## MnCoPdNi [Pmmm], biaxial ε∥ = -2%, (100) plane
r2SCAN meta-GGA results
density of states within about 0.2 eV of the Fermi level: 0.509 states/eV per atom
mean Fermi velocity: 4.818 10⁵ m/s
spin polarisation near the Fermi level: -44.95 %
largest spin moment on one atom: 3.753 μB

## Ti5Co11 [P4mm]
MEAM (force field) results
bulk modulus: 183 GPa

## carborundum [Pmma]
r2SCAN+D3(BJ) results
density of states within about 0.2 eV of the Fermi level: 0.202 states/eV per atom
mean Fermi velocity: 8.182 10⁵ m/s

## TaSi3Ge4 [P-43m]
PET-OMat-S (machine-learned potential) results
longitudinal speed of sound in a polycrystal: 4.584 km/s
transverse speed of sound in a polycrystal: 2.331 km/s
elastic Debye temperature: 272.5 K

## Zr2GeSiO8 [I-4], -3% (001) biaxial strain, out-of-plane dimension fixed
rigid-ion Morse (force field) results
energy relative to the unstrained cell: 44.44 meV/atom
mean in-plane stress, positive in tension: -24.91 GPa

## Li2YInO4 [I-4m2]
r2SCAN meta-GGA results
volume: 12 Å³/atom

## Ga2CO [P-6m2]
SevenNet-l3i5 (machine-learned potential) results
energy of formation: -0.4 eV/atom

## RbKPtI6 [F-43m], +0.75% uniaxial strain parallel to [111]
HSE06@PBE results
calculated smallest direct gap: 0.987 eV

## InGaAsSb [R3m]
DFT (PBE) results
remark: doubtful: it includes the strain energy of another functional's geometry
energy of formation: -0.2 eV/atom

## 2H-barium manganese trioxide [P63/mmc]
rev-vdW-DF2 results
remark: not the ground state; doubtful: it includes the strain energy of another functional's geometry
energy of formation: -2.5 eV/atom

## La2ScAlO6 [P4/mmm]
DFT (PBE) results
density: 6.004 g/cm³
mean distance to the nearest neighbour: 2.089 Å
lattice constant a: 3.974 Å
lattice constant c: 7.807 Å
mean distance from the Sc site to its 6 nearest neighbours: 2.017 Å

## Ti4NbN5 [R-3m], +1.6% uniaxial strain parallel to [0001]
DFT (PBEsol) results
lattice constant a: 2.975 Å
lattice constant c: 37.57 Å
density: 6.132 g/cm³
mean distance to the nearest neighbour: 2.115 Å
shortest distance from Nb to its first shell of neighbours: 2.199 Å
longest distance from Nb to its first shell of neighbours: 2.199 Å

## rock-salt gadolinium mononitride, biaxial ε∥ = -4.5%, (001) plane
LAK results
net moment: 3.5 μB/atom
expt.: unstrained GdN (Fm-3m): saturation moment per atom = 3.3 μB (0 K)

## Mn4CoP [P4/mcc]
MACE-MPA-0 (machine-learned potential) results
elastic constant C44: 73.96 GPa
Poisson's ratio (Hill average): 0.337
longitudinal speed of sound in a polycrystal: 5.696 km/s
transverse speed of sound in a polycrystal: 2.824 km/s
elastic Debye temperature: 423.3 K

## ZnBi2TiO6 [P4mm]
DFT-LDA results
energy of formation: -2.1 eV/atom

## ScGa5N6 [P3m1]
DFT (PBE) results
mean electron mass: 0.19 m_e